DFT results

Mn2Al in Cmcm by r²SCAN+SOC → magnetic anisotropy energy density 0.19 MJ/m³, magnetic anisotropy ΔE 0.025 meV per magnetic atom